DFT results

formula & system & theory & remark & result \\
\hline
amorphous InGaZnO4 (cooled at 3 K/ps) & In atom (bonded to 6 O; 3.71 Å from the defect) at interstitial H (charge -1; as H on metal; nearest metals In at 1.9 Å, In at 2.0 Å, Ga at 2.7 Å, Ga at 2.8 Å and Zn at 3.0 Å) & HSE06 on r²SCAN geometries & such values missed their lab check, which had only other elements; a learned potential made the glass; usually not the lowest form at this charge & indium-115 quadrupolar coupling C_Q -225 MHz \\
amorphous ternary oxide containing indium and zinc in a mole ratio of 5 to 1 & In atom (bonded to 5 O; 2.43 Å from the defect) at an O vacancy holding one H (charge -1; as H on metal; the missing O was bonded to 3 In; nearest metals In at 1.9 Å, In at 2.0 Å, In at 2.4 Å, In at 2.7 Å and Zn at 4.0 Å) & DFT-r2SCAN & such values missed their lab check, which had only other elements; a learned potential made the glass; the structure isn't a minimum in HSE06; it may ionize in a larger cell; metals trap two of the electrons, and in HSE06 such forms are almost never as stable as charge +1 & indium-115 quadrupolar coupling C_Q 259 MHz; η$_{Q}$ 0.42 \\
a-In–Ga–Zn–O with cation ratio In:Ga:Zn = 5:1:3 & In atom (bonded to 5 O; 2.90 Å from the defect) at interstitial H (charge -1; as a hydroxyl; nearest metals Zn at 2.4 Å, In at 2.6 Å, In at 2.7 Å, In at 2.7 Å and In at 2.8 Å) & LAK on r²SCAN geometries & such values missed their lab check, which had only other elements; a learned potential made the glass; it may ionize in a larger cell; metals trap two of the electrons, and in HSE06 such forms are almost never as stable as charge +1 & indium-115 quadrupolar coupling C_Q -197 MHz \\
a-In$_{2}$O$_{3}$ & In atom (bonded to 5 O; to 4 O without the defect; 2.64 Å from the defect) at interstitial H (charge -1; as a hydroxyl; nearest metals In at 2.6 Å, In at 2.7 Å, In at 2.8 Å, In at 2.8 Å and In at 3.1 Å) & HSE06 on r²SCAN geometries & such values missed their lab check, which had only other elements; a learned potential made the glass; it may ionize in a larger cell; metals trap two of the electrons, and in HSE06 such forms are almost never as stable as charge +1; includes a lasting rearrangement of the glass; the sign means little, as η is near 1 & indium-115 quadrupolar coupling C_Q 195 MHz \\